Simulation summary

Calculations on tetragonal Ag2MgSiS4 in I-42m with DFT (r2SCAN) (remark: without LO-TO splitting) yield a highest Γ-point phonon frequency of 504 1/cm.
Calculations on conduction-band electrons in orthorhombic Sr2ZrO4 in Pbam with HSE06 + spin-orbit coupling yield a thermoelectric power (TEP) at 300 K with doping of 1e+18 per cubic centimetre of -459 μV/K, a thermoelectric power (TEP) at 300 K with doping of 1e+19 per cubic centimetre of -265 μV/K, a thermoelectric power (TEP) at 300 K with doping of 1e+20 per cubic centimetre of -101 μV/K and a thermoelectric power (TEP) at 300 K with doping of 1e+21 per cubic centimetre of -30 μV/K.
With hybrid DFT (HSE06), we obtain for the S 2p3/2 photoelectron line of alpha′-digallium trisulfide in Cc a VBM-referenced binding energy (BE) of 160.70 eV.
Calculations on tetragonal KAlSiS4 in I-4 with r²SCAN+rVV10 yield an rms vibrational amplitude of sulfur in the c direction at 298 K of 0.176 angstrom and an rms displacement of S perpendicular to c at 298 K of 0.130 angstrom.
With DFT (r2SCAN), we obtain for gamma-P3N5 in Imm2 a formation energy of -0.3 eV per atom. Experiment gives P3N5 (phase not stated) a formation enthalpy of -71.4 kcal/mol (298 K).
Calculations on orthorhombic dicalcium silicide in Pnma with DFT (r2SCAN) (remark: without LO-TO splitting) yield a highest Γ-point phonon frequency of 270 1/cm.
With DFT (r2SCAN), we obtain for orthorhombic Cu2GaF6 in Pnnm (remark: may be too low, without LO-TO splitting) a phonon cutoff frequency of 550 1/cm.
Calculations on p-type carriers in monoclinic Cu2B2Se3S in C2 with r²SCAN + spin-orbit coupling yield a peak relaxation-time-normalized power factor at 300 K of 11 ×10¹⁰ W/(m K² s), a peak relaxation-time-normalized power factor at 600 K of 31 ×10¹⁰ W/(m K² s) and a peak relaxation-time-normalized power factor at 900 K of 47 ×10¹⁰ W/(m K² s).